First-principles data

crystal & symmetry & system & method & total magnetization of the cell [Bohr magnetons] & max. atomic spin moment m$_{s}$ [Bohr magnetons] \\
\hline
VInB2O6 & R-3 & Pb substituting for V, 1 in 4 & revPBE & 5 & 1.598 \\